DFT results

Crystal, Symmetry, Case, Functional, Remark, Result
(100)-oriented Al2 As1 In1 Sb2 surface, Imm2, 10.8 Å film, hybrid DFT (HSE06), -, computed smallest direct gap 1.630 eV
Pt1 S10 Sn4, P-3m1, "neutral sulfur-site vacancy (V_{S}) (site 2 of 5), 45-atom cell", DFT (PBEsol), -, computed widest gap near the Fermi level 0.676 eV; computed gap between filled and empty levels 0.676 eV
(100)-oriented Cu1 Mg2 Sc1 surface, I4/mmm, 4.5 Å film, hybrid DFT (HSE06), -, density of states within about 0.2 eV of the Fermi level 0.596 states/eV per atom
Mn2HfWO8, Cmmm, "(010) surface, 7.0 Å film", r2SCAN+rVV10, not the ground state, largest spin moment on one atom 3.436 μB